Computed values

aqueous cleavage of the Ge-O bond of Ge(GeH3)3-OGeH3 (a cluster model of germanium's native oxide) by F⁻, explicit solvation by 3 further H2O, 1 mol dm⁻³ etchant, by an associative mechanism by B3LYP-D4/C-PCM (remark: this method missed its lab check; rough, as its top isn't a saddle) → Gibbs energy rise at 25 °C (between the two points that set ωB97M-V's barrier) 91.0 kJ/mol
wurtzite GaN (#186), (Cd_{Ga} + Mg_{Ga}) complex, lowest-energy configuration for each charge state by r2SCAN (remark: not checked against measurements) → lowest principal value of the elastic dipole (positive if it expands the crystal) (charge -1, Fermi level at the valence band top) 10.5 eV, middle principal value of the elastic dipole (positive if it expands the crystal) (charge -1, Fermi level at the valence band top) 15.0 eV, highest principal value of the elastic dipole (positive if it expands the crystal) (charge -1, Fermi level at the valence band top) 15.8 eV
quartz (O2Si) (#154), (Ge_{Si} + S_{O}) complex, lowest-energy configuration for each charge state by r2SCAN (remark: the supercell may bias an open shell's anisotropy; not checked against measurements) → slope of the formation energy with tensile biaxial strain in the (001) plane (charge +1, Fermi level at the valence band top) -59 meV/%, slope of the formation energy with tensile strain under uniaxial stress along [100] (charge +1, Fermi level at the valence band top, minimum over orientations) -58 meV/%, slope of the formation energy with tensile strain under uniaxial stress along [100] (charge +1, Fermi level at the valence band top, maximum over orientations) -8 meV/%
Cl adatom on Zr(0001) by PBEsol (remark: not checked against measurements) → adsorption energy from the free atom (negative if bound) -5.290 eV
HCO adsorbed on Ru(10-15) precovered with 1.8 acac per nm², 1.69 nm² cell, acac: acetylacetonate by rev-vdW-DF2 (remark: this method missed its lab check on clean surfaces; the clean surface's cell may differ in width) → change in adsorption energy from the clean surface (positive if weaker) -0.09 eV
reaction Rh(EtCp)(cod)* → Rh(cod)* + (EtCp)* on Rh(111) precovered with 5.7 CO per nm², 1.57 nm² cell, cod: 1,5-cyclooctadiene by harmonic transition-state theory on RPBE//rev-vdW-DF2 (remark: any barrier to entering the layer is left out; the saddle is mainly another motion than the bond's breaking; may be too fast, as any rise to the separated fragments isn't counted) → log10 of the reaction probability per collision from the gas (300 °C, if the layer doesn't block it) -7.8
added helium atom in amorphous Ta36Si14N50, mean across supercells by r²SCAN on a learned potential's geometries (remark: a learned potential made the glass; too high, as those sites weren't relaxed in DFT) → median energy of its other sites above the most stable 1.97 eV
bare WC(0001), ending in W, ordered monolayer of the amine C18H39N (R-NH2 → RNH2*, R = octadecyl), 3.9 molecules per nm², 2 per cell by BEEF-vdW on rev-vdW-DF2 geometries (remark: this kind of calculation missed its lab check; such changes were mostly too negative) → change in work function on coating -2.50 eV
bare InP (110) substrate, surface In atom (bonded to 3 P, and to In of the adsorbate; level with the adsorbate-free surface's top heavy atom) beside reacted InMe3 (split into C2H6In (on In and P) and CH3 (on P)), at a coverage of 0.68/nm² by r²SCAN+rVV10 (remark: other products may be lower) → shortest bond length In-P 2.60 Å, longest bond length In-P 2.69 Å, bond length In-In (to the adsorbate) 2.87 Å
amorphous Ga2O3, O atom (bonded to 3 Ga at 1.83 to 2.02 Å), defect-free, quenched sample 6 by r²SCAN with semicore states (remark: such values missed their lab check; a learned potential made the glass) → quadrupole coupling C_Q of ¹⁷O 5.62 MHz
W (#223), Hf in solid solution by optB86b-vdW on r²SCAN geometries (remark: the same calculation in r2SCAN missed its lab check on differences between solutes) → equilibrium activation energy of diffusion by vacancies, from its most stable site 6.52 eV
ordered Hf0.5Zr0.5O2 (#7), Au_{Hf}, net magnetization 0 μB (q = -3), 1 μB (q = -4) by DD-r²SCAN (remark: it has rearranged away from the named sites; one charge is never the lowest (negative U); such values missed their lab check) → vertical photoionization energy (electron release from charge -4) 2.28 eV
2H-MoTe2:O (P63/mmc, 6.25% Te-site substitution, [O] = 1.6×10²¹ cm⁻³), non-SOC calculation, bulk layered phase, ordered array of charge-neutral dopants, undoped lattice constants from r2SCAN+rVV10 by LAK on r²SCAN+rVV10 geometries (remark: not checked against measurements) → number of free carriers per dopant in the host's bands 0.00
amorphous InGaZnO4, O atom (bonded to 1 Ga and 2 Zn; 2.80 Å from the defect) at an O vacancy with one H 2.1 Å away (charge -1; as H on metal; the missing O was bonded to 1 Ga and 2 Zn; the metals nearest to the vacant site are Zn at 1.4 Å, Ga at 1.6 Å, Zn at 2.8 Å, Zn at 3.4 Å and Zn at 3.6 Å) by LAK on r²SCAN geometries (remark: such values missed their lab check; a learned potential made the glass; metals trap two of the electrons, and in HSE06 such forms are almost never as stable as charge +1) → quadrupole coupling C_Q of ¹⁷O -3.70 MHz
aqueous cleavage of the Sn-O bond of Sn(OH)3-OZn(OH)(H2O)2 (a cluster model of an oxide of In, Ga, Zn or Sn, such as IGZO or ITO) by acid hydrolysis with H3O⁺, 3 additional explicit water molecules, 1 M etchant, hydrolysis by ωB97M-V/SMD//B3LYP-D4 (remark: this method missed its lab check; the metal has fewer neighbors than in many solids, so may react far more easily than its film; the metal may hold too few waters; ωB97M-V's barriers on metals are below measured ones; forms with a further bridge, which can be much lower, were left out) → Gibbs energy barrier at 25 °C (largest rise from the reactants or any minimum reached first) 53.3 kJ/mol, log10 of the Eyring rate per bond in s⁻¹ (25 °C, 1 mol/L of etchant) 3.5
an extra Fe atom in organosilicate glass (SiCOH) with CH2 as a quarter of its bridges, charge -1, Fermi level at mid-gap, mean over cells' lowest sites by PBEsol on r²SCAN geometries (remark: not checked against measurements; the glass is a bond-switching model) → solution energy (against bulk Fe) 5.25 eV, solution energy (against a free Fe atom) -0.41 eV
reaction SiH2I2* → SiH2I* + I* on Ru/Si-terminated CsCl-type RuSi(110) precovered with 12.3 O per nm², 0.97 nm² surface supercell by harmonic transition-state theory on optB88-vdW//rev-vdW-DF2 (remark: the same calculation in rev-vdW-DF2 missed its lab check on clean surfaces' barriers; the surface itself rearranges; the layer rearranges into a lower form than its reference; it may split as it lands; the layer has a lower arrangement that the search missed; counts from the reactant's rearranged layer; the search may have missed a lower arrangement of the layer; may include a further rebuilding of the surface) → log10 of the forward rate constant in s⁻¹ (200 °C) -3.2, log10 of the forward rate constant in s⁻¹ (300 °C) -0.3, log10 of the forward rate constant in s⁻¹ (400 °C) 1.6
bixbyite In2O3, (C_{O} + Zn_{In}) complex, lowest-energy configuration for each charge state by HSE06 (remark: not checked against measurements) → lowest principal value of the elastic dipole (positive if it expands the crystal) (charge +3, Fermi level at the valence band top) 9.3 eV, middle principal value of the elastic dipole (positive if it expands the crystal) (charge +3, Fermi level at the valence band top) 11.3 eV, highest principal value of the elastic dipole (positive if it expands the crystal) (charge +3, Fermi level at the valence band top) 19.8 eV
m-O2Zr, (N_{O} + Sc_{Zr}) complex, q = +1, 3-coordinate O site, point group C1 by RPBE at r²SCAN's lattice → bond length N-O (at the defect) 1.396 Å
a free-standing (100) film of 6 cation layers cut from polar orthorhombic (Pca21) HfO2, polar axis c, 1×2 cell, bare, doped with 2 Sc for Hf and 1 O vacancy per 51 Å² cell, dopants in the outermost cation layer by one-shot HSE06 on r²SCAN+rVV10 orbitals and geometries (remark: the same calculation in r2SCAN+rVV10 missed its lab check; the doped film is only metastable with the dopants in the middle; includes a rearrangement of a face with the dopants in the middle) → segregation energy from the film's middle (negative if favorable) -0.596 eV per Sc
HfO2(001) (monoclinic, aminated, 3.8 bridging NH2 + 3.8 bridging OH per nm²), surface Hf atom (bonded to 6 O; 1.7 Å below the adsorbate-free surface's top heavy atom) beside reacted Sn(NMe2)4 (turned into C8H25N4Sn (with H from the slab, on Hf and N)), at a coverage of 0.95/nm² by r²SCAN+rVV10 (remark: the surface is metastable, as it has a lower form; other products may be lower) → shortest bond length Hf-O 1.98 Å, longest bond length Hf-O 2.33 Å
Al3Zr4 (#191), (N_{i} + Vac_{Zr}) complex, Zr vacancy on the 2d site by RPBE (remark: not checked against measurements; probably only metastable against splitting into two defects) → formation energy relative to that of N's most stable site (extreme Zr-rich limit, where a native defect costs no energy) 3.83 eV, formation energy relative to that of N's most stable site (extreme Al-rich limit, where a native defect costs no energy) 2.65 eV, formation energy relative to that of N's most stable site (chemical potentials midway between their two extremes) 3.24 eV
amorphous Ta2O5 with 4.7 OH per nm², C atom (in C12H29N3Ta; bonded to 3 H and C; one of 7 alike) of the adsorbed product of the step O-H* + Ta(NtBu)(NEt2)3 → O-Ta(NtBu)(NEt2)2* + HNEt2, coverage 0.79 per nm² by r²SCAN on r²SCAN+rVV10 geometries (remark: one small patch, and a learned potential made the glass; the surface is metastable, as it has a lower form; the product may have lower forms) → Bader charge of C (ground state) 0.01 e, Bader charge of C (with the core hole, counting its charge) -1.09 e, adsorbate's gain of Bader electrons with the core hole (which overstates the charge transfer) 0.07, range of the initial-state C 1s shifts over the like atoms (highest less lowest) 0.48 eV
splitting of surface-bound AlH(CH3)2 into surface-bound Al(CH3)2 and H on the Al/Ni-terminated (110) face of NiAl already carrying 3.2 CH2CHCH2 adsorbates per square nanometer, 0.94 nm² surface supercell by r²SCAN+rVV10//rev-vdW-DF2 (remark: this method puts whole depositions too far uphill; the layer rearranges into a lower form than its reference) → reaction energy (each species adsorbed separately) -0.05 eV